Computed values

- BaHfAs2 in R-3m, #166: DFT-r2SCAN cell volume per atom 27 Å^3/atom
- Cd4Zn3SeTe6 in R3m, #160, Sb-on-Te substitution (Sb_Te) (site 3 of 6), 1 in 18: PET-OMat-S (machine-learned potential) substitution energy 1.4 eV
- Ba3Sr2In4 in P-3m1, #164, (10-11) surface, 18.4 Å film: r2SCAN+D3(BJ)-ATM mean density of states in a window of roughly ±0.2 eV centred on EF 0.670 states/eV per atom
- Ca4BiTe2Br in I4/mmm, #139, (100) surface, 9.4 Å film: DFT-HSE06 surface formation energy 0.3 J/m2
- Pb4CdS3Se2 in I4mm, #107: TPSS calculated energy gap 0.4 eV
- Te in Pm-3m, #221, (110) surface, 8.9 Å film: MS2 E_vac − EF 4.9 eV; vs experimental value: Te (P3121): work function = 4.7 eV (contact potential)
- GaAlBAs3 in Imm2, #44, (100) surface, 3.8 Å film: DFT-r2SCAN conduction band minimum below the vacuum level 3.7 eV
- LaAu2ZnAl2 in P-3m1, #164, (11-20) surface, 8.8 Å film: DFT-PBEsol E_vac − EF 4.0 eV
- InAl3B4As8 in Cm, #8: MS-PBEl mean density of states in a window of roughly ±0.4 eV centred on EF 0.079 states/eV per atom
- Ti2CoCu in P4mm, #99: DFT-r2SCAN formation enthalpy -0.1 eV atom⁻¹
- Ni4Cu in I4/m, #87: DFT-r2SCAN magnetization M 0.5 μB per atom
- Ca4Pd2N in I4/mmm, #139, (100) surface, 4.7 Å film: DFT-HSE06 calculated energy gap 0.0 eV